Simulation summary

Au at the Σ7 (321)[-111] STGB of bcc Mo, 0.93 nm² per solute atom by DFT-r2SCAN (remark: not checked against measurements) -> segregation energy to the free surface, referenced to a substitutional solute in bulk Mo, most favourable site on either fracture surface (negative favours segregation) -2.20 eV
Mg segregated to the coincidence interface between Mo(110) and TiN(001), Γ = 1/0.84 atoms/nm², 12:10 interface supercell, twisted by 26.2°, TiN lattice strained -1.9% and -4.1% by DFT-r2SCAN (remark: not checked against measurements; an idealized interface, with no sites tried inside the TiN; the fracture surfaces are metastable) -> fracture-surface segregation energy of a solute from a substitutional site in bulk Mo to the TiN fracture surface, negative if bound 0.40 eV
Mg impurity at the Mo(110)/bcc-Ta(110) coincidence-site-lattice interface, areal solute density 1/0.63 nm⁻², commensurate 9:8 surface cells, θ = 19.5°, ε(Ta) = 1.1%, 1.1% by DFT-r2SCAN (remark: not checked against measurements; an idealized interface, with no sites tried inside the Ta; an atom of the conductor has entered the other material) -> free-surface segregation energy E_seg (substitutional site in bulk Mo → Ta fracture surface, negative if bound) -1.19 eV